Computed values

| Crystal | Symmetry | Method | Remark | Magnetic polarization J [T] | Magnitude of the spin polarisation P at the Fermi energy [%] | Energy of the lowest non-ferromagnetic order relative to the ferromagnetic state [meV per magnetic atom] |
|---|---|---|---|---|---|---|
| MnIr | P-6m2 | r2SCAN meta-GGA | - | 0.00 | 0.00 | -460 |
| CaFeO3 | Pnma | r2SCAN meta-GGA | the magnetic order is undecided | 0.86 | 2 | 1 |